Calculated properties

La2BaO4 (space group No. 63) by r²SCAN → E_form -3.39 eV per atom
ScRhZn2 (space group Fm-3m) by r²SCAN → E_form -0.53 eV per atom
InPtGd (space group No. 189) by r²SCAN → E_form -1.08 eV per atom
trirutile copper(II) tantalate by r²SCAN → E_form -2.54 eV per atom
chromium difluoride (CrF2) (space group No. 64) by r2SCAN+U → E_form -2.66 eV per atom; vs experiment: CrF2 (P21/c): formation enthalpy -762 kJ/mol (298 K)
CuBaF4 (space group No. 36) by r²SCAN → E_form -3.04 eV per atom
WCrMn2O6 (space group No. 1) by r2SCAN+U → E_form -2.12 eV per atom
MnCaI4 (space group No. 12) by r2SCAN+rVV10 → E_form -1.31 eV per atom
lanthanum digermanide (LaGe2) (space group No. 227) by PBE → E_form -0.47 eV per atom
hydrophilite (calcium chloride) by r2SCAN+rVV10 → E_form -2.80 eV per atom; vs experiment: formation enthalpy -796 kJ/mol (deformed rutile, 298 K)
RuNaO3 (space group No. 62) by r²SCAN → E_form -1.38 eV per atom
MnNiO3 (space group No. 182) by r²SCAN → E_form -1.60 eV per atom
AgLi5O3 (space group No. 166) by PBE → E_form -1.40 eV per atom
GaNi4Si (space group No. 31) by PBEsol → E_form -0.51 eV per atom
Ni2Th3S2 (space group No. 166), spin-restricted by r²SCAN → E_form -1.31 eV per atom
Zn3CdTe4 (space group No. 6) by HSEsol → E_form -0.56 eV per atom
BiNiO4B (space group No. 62) by r2SCAN+U → E_form -1.80 eV per atom
strontium metaantimonate (SrSb2O6) (space group No. 193) by r²SCAN → E_form -2.08 eV per atom
GaBiTe2Se (space group No. 156) by HSE06+D3 → E_form -0.30 eV per atom
TlFeS2O8 (space group No. 12) by r2SCAN+U → E_form -1.57 eV per atom
PdFe3 (space group No. 123) by r²SCAN → E_form 0.00 eV per atom
TiKF5 (space group No. 194) by PBE → E_form -3.29 eV per atom
CeAgCs2Br6 (space group No. 225) by r²SCAN → E_form -1.83 eV per atom
Li3I2Cl (space group I-4m2) by r2SCAN+rVV10 → E_form -1.59 eV per atom
LuHfTaO6 (space group C2/c) by r²SCAN → E_form -3.58 eV per atom
ThCaF5 (space group No. 19) by r²SCAN → E_form -4.00 eV per atom
B1 lanthanum nitride by r2SCANh → E_form -1.54 eV per atom; vs experiment: formation enthalpy -299.4 kJ/mol (298 K)
VLaSrO4 (space group No. 5) by r2SCAN+U → E_form -3.22 eV per atom
Al2Ir2Th (space group No. 129) by r²SCAN → E_form -1.00 eV per atom
V2Cs3Br9 (space group No. 194) by r2SCAN+U+rVV10 → E_form -1.55 eV per atom
Y8Ge3I8 (space group R-3m) by r2SCAN+rVV10 → E_form -1.35 eV per atom
MnVO5As (space group No. 15) by r²SCAN → E_form -1.94 eV per atom